First-principles data

r2SCAN with half a core hole gives an O atom (neighbours Ga at 1.83 Å (which has 4 O), Ga at 1.92 Å (4 O), In at 2.28 Å (4 O); 2.8 Å from the defect) at an O vacancy (charge 0; the missing O was bonded to 2 In and 2 Ga; nearest metals In at 1.6 Å, Ga at 2.0 Å, Ga at 2.4 Å, In at 2.6 Å and Zn at 2.9 Å) in am-InGaZnO4 (remark: such values missed their lab check; a learned potential made the glass) a shift of the onset of the O K-edge absorption (relative to the same atom without the defect) of -1.11 eV and a shift of the centroid of the O K-edge absorption (relative to the same atom without the defect) of -0.40 eV.